formula, symmetry, method, remark, result
Ba₃Pt₈Sn, "R3m, #160", DFT-r2SCAN, -, mean Bader effective charge QB of Ba 1.25 e; mean Bader effective charge QB of Pt -0.56 e; mean Bader effective charge QB of Sn 0.70 e
MgTa₂O₆, "Pmn2₁, #31", DFT-r2SCAN, -, elastic constant C44 93.4 GPa; elastic constant C55 76.2 GPa; elastic constant C66 70.6 GPa
RbTlGeO₃, "P1̄, #2", DFT-r2SCAN, -, electron DOS effective mass 0.77 mₑ; effective density of states in the conduction band at room temperature 1.7e+19 cm^-3; CB1–CB2 separation 0.83 eV; mh* 3.7 mₑ; mdh* 5.4 mₑ; effective density of states in the valence band at room temperature 3.1e+20 cm^-3
BaPuCl₄, "C2/c, #15", r2SCAN+rVV10, -, volume per atom 29 Å³/atom
Rb₂Ce₂TiS₆, "C2/m, #12", r2SCAN+rVV10, -, E_f -1.9 eV/atom
LiPaAsN, P4/nmm, r2SCAN with spin–orbit coupling, -, spin-splitting energy ΔE (VB) 0.00 meV; valence-band spin-splitting constant 0.00 eV Å; conduction-band spin splitting 0.00 meV; conduction-band spin-splitting constant α 0.00 eV Å
K₂CuCr₂O₈·2H₂O, "P1̄, #2", DFT-r2SCAN, -, dNN(O–H) 0.99 Å; dNN(Cr–O) 1.61 Å; dNN(Cu–O) 1.94 Å; dNN(K–O) 2.68 Å
Ca₄IrCu, "C2/c, #15", DFT-r2SCAN, -, interband imaginary permittivity ε″ at 3 eV 5.9; interband imaginary permittivity ε″ at 5 eV 3.8
Sr₂CaRh₄Sb₃, "P4̄m2, #115", DFT-r2SCAN, -, density of states at the Fermi level 0.65 per eV per atom
RbCaSbBr₆, "P312, #149", r2SCAN+rVV10, -, distance to the convex hull 32 meV/atom; atomisation energy per atom 3.14 eV/atom; density ρ 3.58 g/cm^3; formation energy with SOC -1.494 eV/atom
CrAl₇, "Fm3̄m, #225", DFT-r2SCAN, -, Vzz(Cr) 0.00 ×10²¹ V/m²
LiZnPO4, Pna21, r2SCAN shifted to the HSE06 gap, -, direct absorption edge (α = 1 μm⁻¹) 7.23 eV; calculated optical absorption onset relative to Eg 0.97 eV; direct absorption edge (α = 10 μm⁻¹) 7.70 eV; direct contribution to the absorption coefficient at 589 nm 0.00 per μm; limiting efficiency of a 0.5-micrometre-thick solar cell based on the direct absorption spectrum 0.0 %
K3FeNp2O9, P-3m1, DFT-r2SCAN, -, electron effective mass 13.00 mₑ
ScHfGa2, Amm2, DFT-r2SCAN, -, mean atoms-in-molecules (AIM) basin volume for Sc 11.9 Å³; mean atoms-in-molecules (AIM) basin volume for Hf 17.4 Å³; mean atoms-in-molecules (AIM) basin volume for Ga 23.5 Å³
Ta₆MnAl, "Pm3̄, #200", DFT-r2SCAN, -, electronic density of states N(EF) with SO coupling 0.69 per eV per atom; SOC-corrected cohesive energy 6.59 eV/atom
Sb₂F₁₃, "P1̄, #2", r2SCAN+rVV10, -, elastic constant C11 27.2 GPa; elastic constant C12 5.7 GPa; elastic constant C13 10.1 GPa; elastic constant C22 22.0 GPa; elastic constant C23 11.5 GPa; elastic constant C33 30.9 GPa
Ti₂PdIn, "P4/mmm, #123", DFT-r2SCAN, -, "optical dielectric constant (real part, 633 nm) 1.0; ε2 at 633 nm 21"
Sc3Zr3RhTe2, P-62m, DFT-r2SCAN, -, number of 5s electrons per tellurium atom in filled states 1.6; barycentre of the filled part of the Te 5s band referenced to the Fermi energy -13.11 eV; number of 5p electrons per tellurium atom in filled states 4.3; barycentre of the filled part of the Te 5p band referenced to the Fermi energy -5.04 eV
CaSn, Cmcm, DFT-r2SCAN, -, calculated band gap with SOC 0.00 eV
VMnCo₂, "P4/mmm, #123", DFT-r2SCAN, -, interband imaginary permittivity ε″ at 3 eV 22; interband imaginary permittivity ε″ at 5 eV 8.1
C₈H₈CuN₁₀O₄, "P2₁/c, #14", r2SCAN+rVV10 shifted to the HSE06 gap, -, direct absorption edge (α = 1 μm⁻¹) 4.53 eV; calculated optical absorption onset relative to Eg 1.03 eV; direct absorption edge (α = 10 μm⁻¹) 4.60 eV; direct contribution to the absorption coefficient at 589 nm 0.00 per μm; limiting efficiency of a 0.5-micrometre-thick solar cell based on the direct absorption spectrum 0.2 %
sodalite-type Li₄Be₃(PO₄)₃Cl, -, DFT-r2SCAN, -, elastic constant C11 124 GPa; elastic constant C12 47.9 GPa; elastic constant C44 54.9 GPa
Y₂FeNi, "Amm2, #38", DFT-r2SCAN, "metallic, and in good metals electrons carry most of the heat", "Pugh's ratio B/G 2.37; longitudinal sound velocity 4.36 km s⁻¹; sound velocity vT (shear mode) 2.27 km s⁻¹; mean acoustic wave velocity 2.54 km s⁻¹; θD 272 K; κph,min 0.64 W/(m·K)"
Nb₅V, "C2/m, #12", DFT-r2SCAN, -, PDOS(EF) of niobium 4d orbitals per eV per atom of Nb 1.00; PDOS(EF) of vanadium 3d orbitals per eV per atom of V 1.01